compound	space group	method	result
PbPd5Sb	P4/mmm, #123	r2SCAN	unscreened intraband plasma energy 4.26 eV; lowest principal unscreened plasma frequency 4.07 eV; negative of the ratio of the real to the imaginary part of the permittivity at 633 nm 0.55; solar absorptance αs (opaque) 37 %; light transmittance τv of a 10 nm layer 25 %; spectral extent of optical hyperbolicity 0.00 eV
AlPdMg	Pbcm, #57	r2SCAN	unscreened intraband plasma energy 5.02 eV; lowest principal unscreened plasma frequency 3.77 eV; lowest bulk plasmon energy 15.60 eV; negative of the ratio of the real to the imaginary part of the permittivity at 633 nm 0.62; solar absorptance αs (opaque) 31 %; light transmittance τv of a 10 nm layer 28 %
Au4Pt2Ba	I4/mmm, #139	r2SCAN	unscreened intraband plasma energy 3.76 eV; lowest principal unscreened plasma frequency 2.64 eV; lowest bulk plasmon energy 23.13 eV; solar absorptance αs (opaque) 44 %; light transmittance τv of a 10 nm layer 28 %; spectral extent of optical hyperbolicity 0.00 eV
Au4Al	P213	r2SCAN	unscreened intraband plasma energy 3.65 eV; negative of the ratio of the real to the imaginary part of the permittivity at 633 nm 0.62; solar absorptance αs (opaque) 30 %; light transmittance τv of a 10 nm layer 21 %; mean interband ε″ (800–2500 nm) 62
Tl2Pd4EuCa	P-6m2, #187	r2SCAN	unscreened intraband plasma energy 4.46 eV; lowest principal unscreened plasma frequency 3.10 eV; lowest bulk plasmon energy 10.26 eV; negative of the ratio of the real to the imaginary part of the permittivity at 633 nm 0.61; solar absorptance αs (opaque) 35 %; light transmittance τv of a 10 nm layer 41 %
Au8Cu2Sc	C2/m, #12	r2SCAN	unscreened intraband plasma energy 4.95 eV; lowest principal unscreened plasma frequency 4.63 eV; negative of the ratio of the real to the imaginary part of the permittivity at 633 nm 0.54; solar absorptance αs (opaque) 34 %; light transmittance τv of a 10 nm layer 27 %; spectral extent of optical hyperbolicity 0.00 eV
Sn2Pd3Ca2	R3m, #160	r2SCAN	unscreened intraband plasma energy 4.40 eV; lowest principal unscreened plasma frequency 4.07 eV; lowest bulk plasmon energy 11.98 eV; solar absorptance αs (opaque) 39 %; light transmittance τv of a 10 nm layer 39 %; spectral extent of optical hyperbolicity 0.00 eV
Al2Pd5	Ibam, #72	r2SCAN	unscreened intraband plasma energy 4.61 eV; lowest principal unscreened plasma frequency 4.35 eV; lowest bulk plasmon energy 15.95 eV; negative of the ratio of the real to the imaginary part of the permittivity at 633 nm 0.29; solar absorptance αs (opaque) 36 %; light transmittance τv of a 10 nm layer 27 %
Sc5GeBi4	I4/m	r2SCAN+rVV10	unscreened intraband plasma energy 3.13 eV; lowest bulk plasmon energy 15.41 eV; onset of interband transitions 0.35 eV; solar absorptance αs (opaque) 53 %; light transmittance τv of a 10 nm layer 29 %; spectral extent of optical hyperbolicity 0.00 eV
Rh3ScLa2Ge4	P-4m2, #115	r2SCAN	unscreened intraband plasma energy 3.95 eV; lowest principal unscreened plasma frequency 2.15 eV; lowest bulk plasmon energy 14.95 eV; negative of the ratio of the real to the imaginary part of the permittivity at 633 nm 0.16; solar absorptance αs (opaque) 44 %; light transmittance τv of a 10 nm layer 34 %
BiZrHfAs	P-6m2, #187	r2SCAN	unscreened intraband plasma energy 2.31 eV; lowest principal unscreened plasma frequency 2.01 eV; lowest bulk plasmon energy 17.58 eV; solar absorptance αs (opaque) 48 %; light transmittance τv of a 10 nm layer 27 %; spectral extent of optical hyperbolicity 0.00 eV
Mo2V5Ti	I4/mmm, #139	r2SCAN	unscreened intraband plasma energy 6.35 eV; lowest bulk plasmon energy 10.66 eV; negative of the ratio of the real to the imaginary part of the permittivity at 633 nm 0.03; solar absorptance αs (opaque) 35 %; light transmittance τv of a 10 nm layer 19 %; spectral extent of optical hyperbolicity 0.00 eV
PuURb2Se6	Fm-3m, #225	r2SCAN+rVV10	unscreened intraband plasma energy 0.59 eV; lowest bulk plasmon energy 11.59 eV; solar absorptance αs (opaque) 73 %; light transmittance τv of a 10 nm layer 64 %; mean interband ε″ (800–2500 nm) 7.0
Zn3CuY	Cmcm, #63	r2SCAN	unscreened intraband plasma energy 6.40 eV; lowest principal unscreened plasma frequency 5.81 eV; lowest bulk plasmon energy 12.97 eV; negative of the ratio of the real to the imaginary part of the permittivity at 633 nm 1.9; solar absorptance αs (opaque) 25 %; light transmittance τv of a 10 nm layer 49 %
ordered Y3RhTe1.5S0.5	C2/m, #12	r2SCAN+rVV10	unscreened intraband plasma energy 2.39 eV; lowest principal unscreened plasma frequency 2.19 eV; lowest bulk plasmon energy 14.98 eV; solar absorptance αs (opaque) 60 %; light transmittance τv of a 10 nm layer 42 %; spectral extent of optical hyperbolicity 0.00 eV
Ti2NH	P3m1, #156	r2SCAN	unscreened intraband plasma energy 3.52 eV; lowest principal unscreened plasma frequency 3.40 eV; lowest bulk plasmon energy 4.70 eV; transparency window width above the plasmon energy 0.00 eV; negative of the ratio of the real to the imaginary part of the permittivity at 633 nm 0.13; solar absorptance αs (opaque) 42 %